With r2SCAN+rVV10, we obtain for an arsenic-on-selenium substitution (AsSe) in cristobalite-like germanium diselenide (I-42d) a no. of unpaired electrons for defect charge +1 of 0.0, a no. of unpaired electrons for defect charge 0 of 1, a no. of unpaired electrons for defect charge -1 of 0.0 and a μ_As in the PAW sphere at defect charge state q = 0 of 0.37 Bohr magnetons.
With r2SCAN, we obtain for a cadmium-on-tantalum substitution (CdTa) in B-tantala a no. of unpaired electrons for defect charge +3 of 0.0, a no. of unpaired electrons for defect charge +2 of 1, a no. of unpaired electrons for defect charge +1 of 0.0, a no. of unpaired electrons for defect charge -2 of 1, a no. of unpaired electrons for defect charge -3 of 0.0 and a μ_Cd in the PAW sphere at defect charge state q = +2 of 0.01 Bohr magnetons.
With r2SCAN, we obtain for boron in an interstitial position (B_i) in sphalerite zinc selenide (remark: the spin is unsure; a lower state may be missing) a no. of unpaired electrons for defect charge +3 of 0.0, a no. of unpaired electrons for defect charge +1 of 0.0, a no. of unpaired electrons for defect charge 0 of 1, a no. of unpaired electrons for defect charge -1 of 0.0 and a μ_B in the PAW sphere at defect charge state q = 0 of 0.17 Bohr magnetons.
Calculations on a vanadium-on-titanium substitution in anatase (titanium dioxide) with r2SCAN yield a no. of unpaired electrons for defect charge +1 of 0.0, a no. of unpaired electrons for defect charge 0 of 1, a no. of unpaired electrons for defect charge -1 of 2, a μ_V in the PAW sphere at defect charge state q = 0 of 0.89 Bohr magnetons and a μ_V in the PAW sphere at defect charge state q = -1 of 1.62 Bohr magnetons.
Calculations on Fe on Ba's site in rhombohedral BaTiO3 (R3m) with r2SCAN yield a no. of unpaired electrons for defect charge +2 of 4, a no. of unpaired electrons for defect charge +1 of 3, a no. of unpaired electrons for defect charge 0 of 4, a μ_Fe in the PAW sphere at defect charge state q = +2 of 3.21 Bohr magnetons, a μ_Fe in the PAW sphere at defect charge state q = +1 of 2.75 Bohr magnetons and a μ_Fe in the PAW sphere at defect charge state q = 0 of 3.57 Bohr magnetons.
With r2SCAN, we obtain for nitrogen in an interstitial position (N_i) in ferroelectric lithium niobate (remark: the spin is unsure; a lower state may be missing) a no. of unpaired electrons for defect charge +5 of 0.0, a no. of unpaired electrons for defect charge +3 of 0.0, a no. of unpaired electrons for defect charge +2 of 1, a no. of unpaired electrons for defect charge 0 of 1, a no. of unpaired electrons for defect charge -1 of 0.0 and a no. of unpaired electrons for defect charge -3 of 0.0.
With r2SCAN, we obtain for titanium in an interstitial position (Ti_i) in cubic cerium dioxide (remark: the spin is unsure; a lower state may be missing) a no. of unpaired electrons for defect charge +4 of 0.0, a no. of unpaired electrons for defect charge +2 of 2 and a μ_Ti in the PAW sphere at defect charge state q = +2 of 1.11 Bohr magnetons.
Calculations on manganese in an interstitial position (Mn_i) in ZB indium phosphide with r2SCAN+rVV10 (remark: a lower state may be missing) yield a no. of unpaired electrons for defect charge +2 of 5, a no. of unpaired electrons for defect charge +1 of 4, a μ_Mn in the PAW sphere at defect charge state q = +2 of 4.13 Bohr magnetons and a μ_Mn in the PAW sphere at defect charge state q = +1 of 3.65 Bohr magnetons.
With r2SCAN+rVV10, we obtain for carbon in an interstitial position (C_i) in cubic aluminum antimonide (remark: the spin is unsure; a lower state may be missing) a no. of unpaired electrons for defect charge +1 of 1, a no. of unpaired electrons for defect charge 0 of 2, a no. of unpaired electrons for defect charge -1 of 1, a no. of unpaired electrons for defect charge -2 of 0.0, a μ_C in the PAW sphere at defect charge state q = +1 of 0.37 Bohr magnetons and a μ_C in the PAW sphere at defect charge state q = 0 of 0.43 Bohr magnetons.
With r2SCAN+rVV10, we obtain for phosphorus in an interstitial position (P_i) in α-arsenic selenide (remark: the spin is unsure; a lower state may be missing) a no. of unpaired electrons for defect charge +3 of 0.0, a no. of unpaired electrons for defect charge +1 of 0.0, a no. of unpaired electrons for defect charge 0 of 1, a no. of unpaired electrons for defect charge -1 of 0.0, a no. of unpaired electrons for defect charge -3 of 0.0 and a μ_P in the PAW sphere at defect charge state q = 0 of 0.03 Bohr magnetons.
Calculations on a zinc-on-aluminum substitution (ZnAl) in cubic aluminum phosphide with r2SCAN yield a no. of unpaired electrons for defect charge 0 of 1 and a no. of unpaired electrons for defect charge -1 of 0.0.
Calculations on an yttrium-on-hafnium substitution (YHf) in ferroelectric orthorhombic hafnia with r2SCAN yield a no. of unpaired electrons for defect charge +1 of 0.0, a no. of unpaired electrons for defect charge 0 of 1 and a no. of unpaired electrons for defect charge -1 of 0.0.
With r2SCAN, we obtain for a cobalt-on-indium substitution (CoIn) in ordered In0.125Al0.875N (Cm) (ordered phase of the alloy) a no. of unpaired electrons for defect charge +2 of 0.0, a no. of unpaired electrons for defect charge 0 of 4, a no. of unpaired electrons for defect charge -1 of 3, a μ_Co in the PAW sphere at defect charge state q = 0 of 2.84 Bohr magnetons and a μ_Co in the PAW sphere at defect charge state q = -1 of 2.47 Bohr magnetons.
With r2SCAN, we obtain for a titanium-on-gallium substitution (TiGa) in β-gallium(III) oxide (4i lattice site, nearest-neighbour shell of 6 O atoms, mean separation 2.00 Å) a no. of unpaired electrons for defect charge +1 of 0.0 and a no. of unpaired electrons for defect charge 0 of 1.
With r2SCAN, we obtain for a silver-on-zinc substitution (AgZn) in ZnInGaO4 (indium gallium zinc oxide) (R3m) (remark: the spin is unsure) a no. of unpaired electrons for defect charge +1 of 0.0, a no. of unpaired electrons for defect charge 0 of 1, a no. of unpaired electrons for defect charge -1 of 0.0 and a μ_Ag in the PAW sphere at defect charge state q = 0 of 0.44 Bohr magnetons.
With r2SCAN, we obtain for interstitial Ar in ZrO2 (Pca21) (remark: the spin is unsure; a lower state may be missing; the guest may have taken a host atom's site) a no. of unpaired electrons for defect charge +3 of 1, a no. of unpaired electrons for defect charge +2 of 0.0 and a μ_Ar in the PAW sphere at defect charge state q = +3 of 0.00 Bohr magnetons.
Calculations on a boron-on-oxygen substitution (BO) in alpha-aluminum oxide with r2SCAN yield a no. of unpaired electrons for defect charge -2 of 1, a no. of unpaired electrons for defect charge -3 of 0.0, a μ_B in the PAW sphere at defect charge state q = +2 of 0.35 Bohr magnetons, a μ_B in the PAW sphere at defect charge state q = 0 of 0.36 Bohr magnetons and a μ_B in the PAW sphere at defect charge state q = -2 of 0.32 Bohr magnetons.
Calculations on a platinum-on-silicon substitution (PtSi) in sinoite (disilicon dinitride oxide) with r2SCAN (remark: the spin is unsure) yield a no. of unpaired electrons for defect charge +2 of 0.0, a no. of unpaired electrons for defect charge +1 of 1, a no. of unpaired electrons for defect charge 0 of 0.0, a no. of unpaired electrons for defect charge -1 of 1, a no. of unpaired electrons for defect charge -3 of 1 and a no. of unpaired electrons for defect charge -4 of 0.0.
With r2SCAN, we obtain for C on Y's site in cubic Y2O3 (Ia-3) (on the 24d site with 6 O neighbours at a mean 2.28 Å) a no. of unpaired electrons for defect charge +1 of 0.0, a no. of unpaired electrons for defect charge -1 of 0.0, a no. of unpaired electrons for defect charge -2 of 1, a no. of unpaired electrons for defect charge -3 of 0.0 and a μ_C in the PAW sphere at defect charge state q = -2 of 0.31 Bohr magnetons.
With r2SCAN, we obtain for sodium in an interstitial position (Na_i) in ζ-niobium(V) oxide (remark: a lower state may be missing) a no. of unpaired electrons for defect charge +1 of 0.0 and a no. of unpaired electrons for defect charge 0 of 1.
With r2SCAN, we obtain for an iron-on-magnesium substitution (FeMg) in magnesium aluminate spinel a no. of unpaired electrons for defect charge +2 of 4, a no. of unpaired electrons for defect charge +1 of 5, a no. of unpaired electrons for defect charge 0 of 4, a no. of unpaired electrons for defect charge -1 of 3, a μ_Fe in the PAW sphere at defect charge state q = +2 of 3.51 Bohr magnetons and a μ_Fe in the PAW sphere at defect charge state q = +1 of 4.07 Bohr magnetons.
Calculations on In on W's site in 2H-WSe2 (P63/mmc) with r2SCAN+rVV10 (remark: the spin is unsure) yield a no. of unpaired electrons for defect charge 0 of 1, a no. of unpaired electrons for defect charge -2 of 1, a μ_In in the PAW sphere at defect charge state q = 0 of 0.00 Bohr magnetons and a μ_In in the PAW sphere at defect charge state q = -2 of 0.00 Bohr magnetons.
Calculations on a carbon-on-fluorine substitution (CF) in rhombohedral aluminium fluoride with r2SCAN (remark: the spin is unsure) yield a no. of unpaired electrons for defect charge +3 of 0.0, a no. of unpaired electrons for defect charge +2 of 1, a no. of unpaired electrons for defect charge +1 of 0.0, a no. of unpaired electrons for defect charge 0 of 1, a no. of unpaired electrons for defect charge -1 of 2 and a no. of unpaired electrons for defect charge -2 of 1.
Calculations on Ge on Al's site in GaAl7N8 (Cm) (an ordered alloy, on the 4b site with 4 N neighbours at a mean 1.89 Å) with r2SCAN yield a no. of unpaired electrons for defect charge +1 of 0.0, a no. of unpaired electrons for defect charge 0 of 1 and a no. of unpaired electrons for defect charge -1 of 0.0.
Calculations on a bismuth-on-tungsten substitution (BiW) in 2H-tungsten disulfide with r2SCAN+rVV10 (remark: the spin is unsure) yield a no. of unpaired electrons for defect charge -2 of 1 and a μ_Bi in the PAW sphere at defect charge state q = -2 of 0.01 Bohr magnetons.
Calculations on a sulfur-on-silicon substitution (SSi) in hexagonal molybdenum disilicide with r2SCAN yield a no. of unpaired electrons for defect charge +2 of 0.0, a no. of unpaired electrons for defect charge +1 of 1, a no. of unpaired electrons for defect charge 0 of 0.0, a no. of unpaired electrons for defect charge -2 of 0.0 and a μ_S in the PAW sphere at defect charge state q = +1 of 0.06 Bohr magnetons.
Calculations on a fluorine-on-oxygen substitution (FO) in ordered Hf0.5Zr0.5O2 (Cmmm) (4g site, 1 × Hf + 2 × Zr at avg. 2.10 Å) with r2SCAN yield a no. of unpaired electrons for defect charge +1 of 0.0 and a no. of unpaired electrons for defect charge 0 of 1.
Calculations on chromium in an interstitial position (Cr_i) in zinc-blende gallium antimonide (F-43m) with r2SCAN+rVV10 (remark: a lower state may be missing) yield a no. of unpaired electrons for defect charge +1 of 5 and a μ_Cr in the PAW sphere at defect charge state q = +1 of 3.71 Bohr magnetons.
With r2SCAN, we obtain for iron in an interstitial position (Fe_i) in zincite (zinc oxide) (remark: a lower state may be missing) a no. of unpaired electrons for defect charge +3 of 5, a no. of unpaired electrons for defect charge +2 of 4, a no. of unpaired electrons for defect charge +1 of 3, a μ_Fe in the PAW sphere at defect charge state q = +3 of 3.94 Bohr magnetons, a μ_Fe in the PAW sphere at defect charge state q = +2 of 3.49 Bohr magnetons and a μ_Fe in the PAW sphere at defect charge state q = +1 of 2.98 Bohr magnetons.
With r2SCAN, we obtain for a nickel-on-aluminum substitution (NiAl) in zinc-blende aluminum arsenide a no. of unpaired electrons for defect charge -1 of 2, a no. of unpaired electrons for defect charge -2 of 1, a μ_Ni in the PAW sphere at defect charge state q = -1 of 1.24 Bohr magnetons and a μ_Ni in the PAW sphere at defect charge state q = -2 of 0.77 Bohr magnetons.
Calculations on a cadmium substitutional (CdSi) in diamond cubic silicon with r2SCAN (remark: the spin is unsure) yield a no. of unpaired electrons for defect charge -1 of 1, a no. of unpaired electrons for defect charge -2 of 0.0 and a μ_Cd in the PAW sphere at defect charge state q = -1 of 0.07 Bohr magnetons.
Calculations on a tungsten-on-copper substitution (WCu) in cuprite copper(I) oxide with r2SCAN (remark: the spin is unsure) yield a no. of unpaired electrons for defect charge +1 of 2, a no. of unpaired electrons for defect charge 0 of 1, a no. of unpaired electrons for defect charge -1 of 0.0, a μ_W in the PAW sphere at defect charge state q = +1 of 1.18 Bohr magnetons and a μ_W in the PAW sphere at defect charge state q = 0 of 0.60 Bohr magnetons.